Calculated properties

compound & system & theory & remark & ¹⁷O C_Q [MHz] \\
\hline
amorphous Ga₂O₃ & O atom (bonded to 3 Ga; 3.39 Å from the defect) at an O vacancy (charge 0; the missing O was bonded to 4 Ga; nearest metals Ga at 2.0 Å, Ga at 2.1 Å, Ga at 2.3 Å, Ga at 2.3 Å and Ga at 3.1 Å) & HSE06 on r2SCAN geometries & such values missed their lab check; a learned potential made the glass & 2.95 \\
amorphous In-Ga-Zn oxide (In:Ga:Zn = 1:3:6) & O atom (bonded to 1 In and 3 Zn at 1.92 to 2.11 Å), defect-free, quenched sample 5 & r2SCAN with semicore states & such values missed their lab check; a learned potential made the glass & -2.87 \\